Simulation summary

In the lab, GaP (F-43m) shows a thermal conductivity of 110 W/(m K) (300 K). Within Slack's formula on r2SCAN's elastic constants, zinc-blende GaP [F-43m] is found to have a lattice thermal conductivity at 300 K by Slack's formula of 43.1 W/(m K).